1. Ga₂Cu₄PtNi₅ (C2/m): DFT-PBEsol average DOS within approximately ±0.4 eV of the Fermi level 0.708 states/eV per atom, Hill shear modulus 66.19 GPa, Hill-averaged Young's modulus 178.6 GPa, max. Γ phonon freq. (computed cell) 281.1 cm-1, mixing energy relative to Ni₃Cu₂Ga and Pt₃Cu₂Ga in the Cmmm structure 20.74 meV/atom, isotropic Poisson ratio (VRH) 0.349
2. SrCaF₂ (C2/m): optPBE-vdW average DOS within approximately ±0.4 eV of the Fermi level 0.461 states/eV per atom
3. GaTlLa₄Mg₂N₂ (I4/mmm): DFT (r2SCAN) average DOS within approximately ±0.4 eV of the Fermi level 0.387 states/eV per atom, max. Γ phonon freq. (computed cell) 388.0 cm-1
4. PdNiIr₄La₄ (C2/m): hybrid DFT (HSE06) average DOS within approximately ±0.4 eV of the Fermi level 0.428 states/eV per atom, max. Γ phonon freq. (computed cell) 254.4 cm-1
5. HfMoN2 (P312): TPSS average DOS within approximately ±0.4 eV of the Fermi level 0.309 states/eV per atom
6. Fe₄Mo (Fmmm): LDA (VWN) average DOS within approximately ±0.4 eV of the Fermi level 0.901 states/eV per atom, near-E_F spin polarization 10.88 %, highest spin moment of any atom 2.454 μ_B
7. Ru₉W₂Mo (P-3m1): mBEEF average DOS within approximately ±0.4 eV of the Fermi level 0.841 states/eV per atom
8. HfMoTe4 (P2): SCAN average DOS within approximately ±0.4 eV of the Fermi level 0.609 states/eV per atom
9. Ta₂HfC₂ (Immm): HISS+SOC average DOS within approximately ±0.4 eV of the Fermi level 0.230 states/eV per atom
10. Ta3NbS8 (R-3m), on the lattice of Ta3NbSe8: r²SCAN+D3(BJ) average DOS within approximately ±0.4 eV of the Fermi level 0.539 states/eV per atom
11. Cu₃Si (tricopper silicide) (P2/m), at the lattice parameters of Pt₃Si: DFT-PBEsol average DOS within approximately ±0.4 eV of the Fermi level 0.381 states/eV per atom
12. RhAg4 (I4/m): hybrid DFT (HSE06) average DOS within approximately ±0.4 eV of the Fermi level 0.314 states/eV per atom, Hill shear modulus 38.40 GPa, Hill-averaged Young's modulus 103.5 GPa, C11 155.2 GPa, C12 82.78 GPa, C13 99.05 GPa
13. Sn₅Ge₄Pb₃ (P3m1): hybrid DFT (HSE06) average DOS within approximately ±0.4 eV of the Fermi level 0.084 states/eV per atom
14. AlGaNAs (Pmn2₁): DFT-PBEsol average DOS within approximately ±0.4 eV of the Fermi level 0.078 states/eV per atom, Hill shear modulus 59.18 GPa, Hill-averaged Young's modulus 150.2 GPa, isotropic Poisson ratio (VRH) 0.269, Vickers hardness predicted by an empirical model 8.937 GPa, longitudinal wave velocity of the polycrystalline aggregate 6.131 km s⁻¹
15. 1T-chromium disulfide: r²SCAN+rVV10 average DOS within approximately ±0.4 eV of the Fermi level 0.539 states/eV per atom, near-E_F spin polarization 70.83 %, max. Γ phonon freq. (computed cell) 330.0 cm-1, highest spin moment of any atom 2.541 μ_B
16. Zr₂S (Cmcm): DFT (LDA) average DOS within approximately ±0.4 eV of the Fermi level 0.611 states/eV per atom